Computed values

| formula | space group | functional | result | lab value |
|---|---|---|---|---|
| indium oxide | Ima2, orthorhombic | DFT-HSE06 | computed smallest valence-to-conduction band separation at the same k-point 1.97 eV; D_calc 7.24 g/cm³; E_hull (compound itself excluded from the hull) 146 meV/atom | In2O3 (cubic, Ia-3): band gap 2.8 eV (direct); In2O3 (phase not stated): density 7.179 g/cm³ (cubic) |
| Pt9In2Bi | P4/mmm, tetragonal | DFT-r2SCAN | bulk modulus B 207 GPa | - |
| NbRh | P4/mmm, tetragonal | DFT-r2SCAN | magnetic moment per atom 0.00 μ_B/atom | - |
| CsLi2(OH)3 | P21/m | DFT-HSE06 | computed E_gap 6.15 eV | - |